Calculated properties

formula  symmetry  system  method  result
copper molybdenum selenide (CuMoSe$_4$)  P$\bar{1}$, no. 2  -  r2SCAN meta-GGA  average DOS within approximately ±0.4 eV of the Fermi level 0.505 states/eV per atom
cesium chromium selenide (CsCr$_5$Se$_8$)  C2/m, no. 12  at 2 GPa  r2SCAN meta-GGA  average volume per atom 21.6 Å3/atom
C6H12AgN2O8  #2  -2.4% biaxial strain parallel to (001)  HSE06+D3(BJ)  average DOS within approximately ±0.4 eV of the Fermi level 0.096 states/eV per atom
kesterite CdCu$_2$GeSe$_4$  -  -  DFT (PBEsol)  reflectivity R(λ = 589 nm) 27.29 %; refractive index at a wavelength of 589 nm 2.929; 589 nm extinction coefficient 0.822; refractive index at a wavelength of 193 nm 1.915; 193 nm extinction coefficient 2.127
C$_4$H$_{10}$N$_2$O$_4$  Pccn, no. 56  (010) biaxial strain, ε = +1%  HSE06+D3(BJ)  theoretical E$_g$ 7.01 eV
Ag-Cu compound Ag$_7$Cu  Pmmm, no. 47  -  PET-OMAD-S (machine-learned potential)  lowest zone-center optical phonon frequency (negative if imaginary) 62.62 cm⁻¹
W-Ru-Co compound W$_2$RuCo$_5$  Amm2, no. 38  -1.5% strain applied along the [010] axis  r2SCAN meta-GGA  cell length a 4.124 Å; cell parameter along the b axis 5.067 Å; lattice parameter c 8.954 Å; ρ$_{calc}$ 13.55 g/cm³; average nearest-neighbor distance ⟨d$_{NN}$⟩ 2.489 Å; distance from tungsten to the closest atom in its first coordination shell 2.503 Å
lanthanum bismuth arsenide (La$_2$BiAs)  P4/mmm, no. 123  -  DFT (PBEsol)  compression modulus 61 GPa